DFT results

crystal & symmetry & system & theory & remark & result \\
\hline
cubic Na$_{3}$Hg & Fm$\bar{3}$m & external pressure of 3 GPa & DFT (PBEsol) & - & electronic DOS in a window of about ±0.2 eV centered on the Fermi energy 0.394 states/eV per atom; mean Fermi velocity ⟨v$_{F}$⟩ 8.257 10⁵ m/s \\
orthorhombic lithium aluminum telluride & Amm2 & - & r2SCAN+D3(BJ)-ATM & doubtful & electronic DOS in a window of about ±0.2 eV centered on the Fermi energy 0.312 states/eV per atom \\
trigonal GeVCSn & P3m1 & - & DFT (PBEsol) & - & electronic DOS in a window of about ±0.2 eV centered on the Fermi energy 0.632 states/eV per atom; mean Fermi velocity ⟨v$_{F}$⟩ 2.834 10⁵ m/s; maximum spin magnetic moment on a single atom 1.100 Bohr magnetons \\
orthorhombic Ta$_{2}$MoSi$_{6}$ & C222 & - & DFT (PBEsol) & - & electronic DOS in a window of about ±0.2 eV centered on the Fermi energy 0.310 states/eV per atom \\
monoclinic Si$_{3}$C & P2$_{1}$/m & lattice fixed to that of Ge$_{3}$C & MS2 & - & electronic DOS in a window of about ±0.2 eV centered on the Fermi energy 0.137 states/eV per atom \\
hexagonal Ta$_{2}$MoN$_{3}$ & P$\bar{6}$m2 & external pressure of 4 GPa & DFT (PBE) & doubtful: the average over energy may be far from the value at the Fermi level itself, and can even change the other way & electronic DOS in a window of about ±0.2 eV centered on the Fermi energy 0.370 states/eV per atom \\
rhombohedral ZrTiN$_{2}$ & R$\bar{3}$m & - & DFT (LDA) & - & electronic DOS in a window of about ±0.2 eV centered on the Fermi energy 0.379 states/eV per atom \\
cubic SrHg & Pm$\bar{3}$m & - & DFT (PBEsol) & - & electronic DOS in a window of about ±0.2 eV centered on the Fermi energy 0.611 states/eV per atom; mean Fermi velocity ⟨v$_{F}$⟩ 6.413 10⁵ m/s \\
orthorhombic Ta$_{3}$Mo$_{5}$ & Pmmm & - & DFT (LDA) & - & electronic DOS in a window of about ±0.2 eV centered on the Fermi energy 0.553 states/eV per atom \\
AgAuSSe & R3m & - & DFT (PBE) & - & electronic DOS in a window of about ±0.2 eV centered on the Fermi energy 0.826 states/eV per atom; mean Fermi velocity ⟨v$_{F}$⟩ 4.541 10⁵ m/s \\
CdS & P-6m2 & - & PBE+D3(BJ) & doubtful & electronic DOS in a window of about ±0.2 eV centered on the Fermi energy 0.140 states/eV per atom \\
InTe & Fm-3m & at 1 GPa & DFT (r2SCAN) & - & electronic DOS in a window of about ±0.2 eV centered on the Fermi energy 0.466 states/eV per atom; mean Fermi velocity ⟨v$_{F}$⟩ 9.743 10⁵ m/s \\
trigonal Nb$_{2}$CoCuSn$_{2}$ & P3m1 & ε_[1$\bar{1}$00] = +1.5%, uniaxial & DFT (PBEsol) & - & electronic DOS in a window of about ±0.2 eV centered on the Fermi energy 0.817 states/eV per atom; E$_{strain}$ 1.558 meV per atom; uniaxial stress σ (positive in tension) 1.761 GPa \\
trigonal AgInSn$_{2}$ & P$\bar{3}$m1 & - & WC & - & electronic DOS in a window of about ±0.2 eV centered on the Fermi energy 0.402 states/eV per atom; mean Fermi velocity ⟨v$_{F}$⟩ 8.985 10⁵ m/s \\
hexagonal Ag$_{4}$CuAl$_{5}$ & P$\bar{6}$m2 & external pressure of 4.5 GPa & revPBE & - & electronic DOS in a window of about ±0.2 eV centered on the Fermi energy 0.245 states/eV per atom \\
tetragonal AgCuAl$_{4}$ & P4/mmm & - & DFT (PBE) & - & electronic DOS in a window of about ±0.2 eV centered on the Fermi energy 0.327 states/eV per atom \\
cubic InAlO$_{3}$ & Pm$\bar{3}$m & external pressure of 8 GPa & revPBE & - & electronic DOS in a window of about ±0.2 eV centered on the Fermi energy 0.245 states/eV per atom \\
Ti2InN & P63/mmc & -0.75% uniaxial strain along [11-20] & DFT (r2SCAN) & - & electronic DOS in a window of about ±0.2 eV centered on the Fermi energy 0.515 states/eV per atom; E$_{strain}$ 0.582 meV per atom; uniaxial stress σ (positive in tension) -1.747 GPa \\
rutile MoO2 & P42/mnm & - & DFT (PBEsol) & - & electronic DOS in a window of about ±0.2 eV centered on the Fermi energy 0.544 states/eV per atom; DOS spin polarization near E$_{F}$ 32.21 %; maximum spin magnetic moment on a single atom 1.598 Bohr magnetons \\
orthorhombic TaNbRu$_{5}$Pt & Pmm2 & - & DFT (PBE) & - & electronic DOS in a window of about ±0.2 eV centered on the Fermi energy 0.962 states/eV per atom \\
tetragonal NiAg$_{3}$ & P4/mmm & ε_[110] = -1.5%, uniaxial & revPBE & doubtful & electronic DOS in a window of about ±0.2 eV centered on the Fermi energy 0.557 states/eV per atom \\
trigonal NbTiSe$_{3}$Te & P3m1 & - & DFT (r2SCAN) & doubtful: the average over energy may be far from the value at the Fermi level itself, and can even change the other way & electronic DOS in a window of about ±0.2 eV centered on the Fermi energy 0.802 states/eV per atom \\
monoclinic WCSe & C2/m & lattice fixed to that of WCS & DFT (r2SCAN) & - & electronic DOS in a window of about ±0.2 eV centered on the Fermi energy 0.414 states/eV per atom \\
cubic CoCuAl & F$\bar{4}$3m & - & SCAN & - & electronic DOS in a window of about ±0.2 eV centered on the Fermi energy 1.063 states/eV per atom; mean Fermi velocity ⟨v$_{F}$⟩ 3.120 10⁵ m/s; DOS spin polarization near E$_{F}$ -64.01 %; maximum spin magnetic moment on a single atom 1.643 Bohr magnetons \\